Computed values

We ran rev-vdW-DF2 on the reaction Ru(chd)(CO)3* + O* → Ru(cyclo[CH2CHCHCHCHCH])(CO)3* + OH* on Ru(10-15) (chd: 1,3-cyclohexadiene) (remark: this method missed its lab check; the barrier may be far too high, as the path may not begin at the reactant's lowest pose) and found that its activation barrier from the separately adsorbed reactants is 1.42 eV.
When the reaction Mo(PhEt)2* + O* → Mo(cyclo[C(CHCH3)CHCHCHCHCH])(PhEt)* + OH* on Mo(110) precovered with 4.6 O per nm² (1.75 nm² cell, PhEt: ethylbenzene) is calculated with rev-vdW-DF2 (remark: this method missed its lab check on clean surfaces' barriers), the activation barrier from the separately adsorbed reactants is 1.59 eV.